(112̄0)-oriented ordered Cd₀.₅Hg₀.₅S₀.₅Se₀.₅ surface (space group P3m1, No. 156), 4.2 Å film by r2SCAN => mean nearest-neighbour distance 2.500 angstrom, separation of the film's two opposite outermost atomic planes 2.756 angstrom, min. internuclear distance 2.464 angstrom
ScFe₄Ga (space group F4̄3m, No. 216) by PBEsol+DMFT => long-time d-shell moment in the paramagnet (maximum over sites) 1.437 μ_B, largest instantaneous d-electron local moment 2.201 μ_B